Computed values

GaAl6P7 [Cm]
functional: r2SCAN
heat of formation: -0.7 eV per atom

Zn3GeO4 [R3m]
functional: rVV10
heat of formation: -1.4 eV per atom

TaWSe8 [P422]
functional: LDA
heat of formation: -0.4 eV per atom

Ge2SbAlTe5 [P3m1]
functional: r2SCAN
remark: doubtful: it includes the strain energy of another functional's geometry
heat of formation: -0.1 eV per atom

GeSc3SbS7 [P3m1]
functional: vdW-DF-cx
remark: doubtful: it includes the strain energy of another functional's geometry
heat of formation: -1.5 eV per atom

Bi3SbTe6, 2D sheet
functional: LDA
heat of formation: -0.1 eV per atom

NaScPBr [R3m]
functional: MACE-MPA-0 (machine-learned potential)
heat of formation: -1.3 eV per atom

ReWS3Se [P3m1]
functional: TPSS
remark: doubtful: it includes the strain energy of another functional's geometry
heat of formation: -0.5 eV per atom

Hf2TiSiO8 [I-4m2]
functional: LAK
heat of formation: -3.5 eV per atom

orthorhombic NaOH, initial space group Cmcm
functional: PBEsol
heat of formation: -1.4 eV per atom
lab value: formation enthalpy -426.6 kJ/mol (α, 298 K)

Sc2Se3 [R-3m]
functional: r2SCAN+rVV10
remark: doubtful: it includes the strain energy of another functional's geometry
heat of formation: -1.9 eV per atom

GeZrO4 [Cmmm]
functional: r2SCAN
heat of formation: -2.7 eV per atom

Sc2In [P6_3/mmc]
functional: LDA
remark: doubtful: it includes the strain energy of another functional's geometry
heat of formation: -0.4 eV per atom

ordered Nb0.8Ta0.2N [C2/m]
functional: PBE
heat of formation: -1.0 eV per atom

FeAs2P2 [C2/c]
functional: PBE
heat of formation: -0.1 eV per atom

LuCo3Ag2 [P6/mmm]
functional: PBE
remark: doubtful: it includes the strain energy of another functional's geometry
heat of formation: 0.1 eV per atom

Y2AlN3 [I4/mmm]
functional: PBE
heat of formation: -1.3 eV per atom

CoNiCu [P3m1]
functional: PBEsol
heat of formation: 0.1 eV per atom

V3Mn3Pb2 [Pm]
functional: MACE-MPA-0 (machine-learned potential)
heat of formation: 0.3 eV per atom

ordered EuHf0.5Zr0.5O3 [Fm-3m]
functional: PBE+U
heat of formation: -3.7 eV per atom

Cs2Se [Fdd2]
functional: PBEsol
heat of formation: -1.0 eV per atom

AgAuCo2In8 [P422]
functional: PBE
remark: doubtful: it includes the strain energy of another functional's geometry
heat of formation: 0.1 eV per atom

Ti3W3C5 [Cm]
functional: PET-OMat-S (machine-learned potential)
heat of formation: -0.5 eV per atom

Fe2VF9 [P-3m1]
functional: PBE+U
heat of formation: -2.9 eV per atom